Computed values

crystal  symmetry  case  theory  remark  result
Al2O3: α-Al2O3 with 1 C and 2 H added, structure a99193  -  -  Ours   (PBEsol)  -  energy difference ΔE with respect to the starting configuration -6.24 eV
ScNi3Ru3P4  P-6m2  (10-11) surface  PET-MAD (on structures that it relaxed, not DFT)  -  MLIP activation barrier E<sub>a</sub> for CO dissociation from the gas phase at MLIP-optimized geometries 0.00 eV; activation energy for CO* dissociation (ML potential energies and geometries) 1.55 eV
RaPt  P6<sub>3</sub>/mmc  (10-10) face  r²SCAN  -  surface energy σ 0.56 J/m²
Tl<sub>3</sub>AlF<sub>6</sub>  I4/m  (101) face, alternate slab termination  r2SCAN+rVV10  perhaps lowered by a distortion  surface energy σ 0.54 J/m²